Calculated properties

CrLi2Br4 [C2/m] (-0.8% (010) biaxial strain) was studied in HSE06, where its mean electron mass equals 1.99 m_e.

Within r2SCAN, MgZn7Se7Te [P3m1] is found to have a mean electron mass of 0.13 m_e.

Within r2SCAN, cubic Y2O3 [Ia-3] is found to have a mean electron mass of 0.55 m_e.

Within PBEsol, TaBiPb2O6 [C2/m] is found to have a mean electron mass of 0.43 m_e.

Within PBEsol, LaZrNO2 [I212121] is found to have a mean electron mass of 0.64 m_e.

Within LDA, GaAgSeSO8 [C2/m] (C2/m ordered phase, 100% dissimilar pairs) is found to have a mean electron mass of 0.50 m_e.

Bi2UO6 [P-3m1] (+1% (0001) biaxial strain) was studied in r2SCAN, where its mean electron mass equals 3.63 m_e.

NaC2N3 [Pnma] (on the lattice of AgC2N3) was studied in PBEsol, where its mean electron mass equals 1.37 m_e.